{"formula": "(100)-oriented SnGeSiO6 surface", "sg": "#102", "xc": "DFT (r2SCAN)", "γ_surf [J/m^2]": 1.1}
{"formula": "ScFe4Co3", "sg": "P4/mmm", "case": "(001) surface", "xc": "DFT (r2SCAN)", "γ_surf [J/m^2]": 1.9}